* (101) surface of α-cristobalite SiO2 with 4.9 Q³ silanols/nm², band of the rock of CH3 bonded to C (the highest in wavenumber of 3 such; one mode per cell) at the reacting site after the step O-HfCl3* + iPrOH → O-HfCl2(OiPr)* + HCl (earlier: HfCl4 binds at O-H and loses Cl as HCl), supercell cross-section 1.6 nm²: PBEsol (remark: not checked against measurements; another conformer than in r2SCAN+rVV10; the product may have lower forms; rough, from few k-points) in-plane infrared intensity Ix + Iy per cell 25 km/mol